Calculated properties

ZrHf2N4 (R3m) was studied in PBEsol, where its mean electron mass equals 0.24 m_e.

Within PBE, Ag3Zn3Sn2 (Pmm2) is found to have an energy of formation of 0.05 eV/atom.

CuAlAsBr (I212121) (+0.8% biaxial strain in the (001) plane) was studied in PBE, where its volume equals 26.0 Å³/atom.

Within PBE, Ga2InN3 (Immm) is found to have a bulk modulus of 184 GPa.